formula; space group; system; theory; remark; result
4H-carborundum; #186; N–vacancy defect pair (NC–VC), hk configuration on the C sublattice, M = 0 μB (q = +1) and 1 μB (q = 0), metastable geometry in the 0 charge state; HISS; such values missed their lab check; "E_rel (q = +1, from the q = 0 geometry) 0.81 eV; Huang–Rhys factor in charge state +1, starting from the geometry of charge state 0 22; effective phonon energy ħΩ in charge state +1, along the +1/0 configuration coordinate 34 meV; E_rel (q = 0, from the q = +1 geometry) 0.65 eV; Huang–Rhys factor in charge state 0, starting from the geometry of charge state +1 20; effective phonon energy ħΩ in charge state 0, along the +1/0 configuration coordinate 30 meV"
α-gallium mononitride; -; O–H defect pair (O(N)–Hᵢ), total magnetization (μB): 1 for q = +1, 0 for q = 0, metastable minimum for q = +1; HISS; "one charge is never the lowest (negative U); the pair isn't bound at some charges; such values missed their lab check"; "E_rel (q = +1, from the q = 0 geometry) 1.10 eV; Huang–Rhys factor in charge state +1, starting from the geometry of charge state 0 25; effective phonon energy ħΩ in charge state +1, along the +1/0 configuration coordinate 40 meV; E_rel (q = 0, from the q = +1 geometry) 1.45 eV; Huang–Rhys factor in charge state 0, starting from the geometry of charge state +1 28; effective phonon energy ħΩ in charge state 0, along the +1/0 configuration coordinate 49 meV"
monoclinic gallium sesquioxide; -; Sr substituting for Ga (SrGa), at the Ga site with 6 O neighbors (average distance 2.00 Å), spin moment 1 μB in the +2 charge state and 2 μB in the +1 charge state; HSE; "the same atoms are lower as another defect; the spin is unsure; may be a broken-symmetry spin state; from an extrapolated curve; such values missed their lab check"; "E_rel (q = +2, from the q = +1 geometry) 1.04 eV; Huang–Rhys factor in charge state +2, starting from the geometry of charge state +1 24"
tetragonal SrTiO3; I4/mcm; Ag on Ti's site, net spin 0 μB at charge +1 and 1 μB at charge 0; r²SCAN; "the same atoms are lower as another defect; one charge is never the lowest (negative U); depends on the cell's size; may include a distortion of the host itself; such values missed their lab check"; "E_rel (q = +1, from the q = 0 geometry) 0.80 eV; Huang–Rhys factor in charge state +1, starting from the geometry of charge state 0 18; effective phonon energy ħΩ in charge state +1, along the +1/0 configuration coordinate 32 meV; E_rel (q = 0, from the q = +1 geometry) 0.94 eV; Huang–Rhys factor in charge state 0, starting from the geometry of charge state +1 21; effective phonon energy ħΩ in charge state 0, along the +1/0 configuration coordinate 35 meV"
HfZrO4; Pc; interstitial N, net spin 1 μB at charge 0 and 0 μB at charge -1; r²SCAN; such values missed their lab check; "E_rel (q = 0, from the q = -1 geometry) 1.53 eV; E_rel (q = -1, from the q = 0 geometry) 1.59 eV"
wurtzite aluminium nitride; -; Ca–H defect pair (Ca(Al)–Hᵢ), total magnetization (μB): 0 for q = 0, 1 for q = -1, metastable minimum for q = -1; HSE; "one charge is never the lowest (negative U); from an extrapolated curve; such values missed their lab check"; E_rel (q = -1, from the q = 0 geometry) 1.76 eV
rutile SnO2; P42/mnm; Mn on Sn's site, net spin 3 μB at charge 0 and 4 μB at charge -1; HSE; such values missed their lab check; "E_rel (q = 0, from the q = -1 geometry) 1.09 eV; Huang–Rhys factor in charge state 0, starting from the geometry of charge state -1 20; effective phonon energy ħΩ in charge state 0, along the 0/-1 configuration coordinate 50 meV; E_rel (q = -1, from the q = 0 geometry) 1.12 eV; Huang–Rhys factor in charge state -1, starting from the geometry of charge state 0 22; effective phonon energy ħΩ in charge state -1, along the 0/-1 configuration coordinate 47 meV"
InGaZnO4; P2/m; Al on Zn's site next to Li on Zn's site, with its cations ordered, net spin 1 μB at charge +1 and 0 μB at charge 0; HISS; "from an extrapolated curve; such values missed their lab check"; "E_rel (q = +1, from the q = 0 geometry) 1.55 eV; Huang–Rhys factor in charge state +1, starting from the geometry of charge state 0 53"
alpha-aluminum(III) oxide; #167; interstitial Al (Alᵢ), μ_tot(q = +3) = 0 μB, μ_tot(q = +2) = 1 μB; DD-r²SCAN; "one charge is never the lowest (negative U); such values missed their lab check"; "E_rel (q = +3, from the q = +2 geometry) 3.34 eV; Huang–Rhys factor in charge state +3, starting from the geometry of charge state +2 52; effective phonon energy ħΩ in charge state +3, along the +3/+2 configuration coordinate 61 meV; effective phonon energy ħΩ in charge state +2, along the +3/+2 configuration coordinate 58 meV; 0 K emission peak width (FWHM) for capture of a VBM hole by the +2 charge state 0.97 eV"
rutile titanium(IV) oxide; -; Ga substituting for Ti (GaTi), μ_tot(q = +1) = 2 μB, μ_tot(q = 0) = 1 μB; DD-r²SCAN; "depends on the cell's size; from an extrapolated curve; such values missed their lab check"; "E_rel (q = +1, from the q = 0 geometry) 1.11 eV; Huang–Rhys factor in charge state +1, starting from the geometry of charge state 0 32"
zinc-blende GaAs; F-43m; interstitial Au, net spin 1 μB at charge 0 and 0 μB at charge -1, in a metastable form at charge -1; HSE; "one charge is never the lowest (negative U); such values missed their lab check"; "E_rel (q = 0, from the q = -1 geometry) 0.30 eV; Huang–Rhys factor in charge state 0, starting from the geometry of charge state -1 38; effective phonon energy ħΩ in charge state 0, along the 0/-1 configuration coordinate 8 meV; E_rel (q = -1, from the q = 0 geometry) 0.37 eV; Huang–Rhys factor in charge state -1, starting from the geometry of charge state 0 45; effective phonon energy ħΩ in charge state -1, along the 0/-1 configuration coordinate 8 meV"
α-quartz silicon(IV) oxide; -; vacancy–H defect pair (V(Si)–Hᵢ), μ_tot(q = +1) = 2 μB, μ_tot(q = 0) = 1 μB; r²SCAN; such values missed their lab check; E_rel (q = 0, from the q = +1 geometry) 4.04 eV
elemental silicon-I; -; Cr in an interstitial position (Crᵢ); r²SCAN with HSE06 band edges; "a lower state may be missing; unreliable, as a larger cell changes the relaxation energy greatly"; dFC (hole capture, initial charge state 0) 0.07 eV